Simulation summary

According to LDA, TiLaSiGe2 [No. 119] has a volume of 19 Å³/atom.
At the HSE06 level, PbTlRh2Ca [No. 107] (P = 5 GPa) (remark: without LO-TO splitting) shows a highest phonon wavenumber at q = 0 (without LO–TO splitting) of 217 1/cm.
According to r2SCAN, Hf2CS [No. 160] has a formation energy of -1.5 eV per atom.
According to PBEsol, WMoPt2 [P4/mmm] has a C13 of 219.3 GPa, a C33 of 503.6 GPa, a C44 of 205.2 GPa, a ν_VRH of 0.281, an aggregate compressional wave velocity V_P of 5.337 km s⁻¹ and a shear sound speed (polycrystalline) of 2.944 km s⁻¹.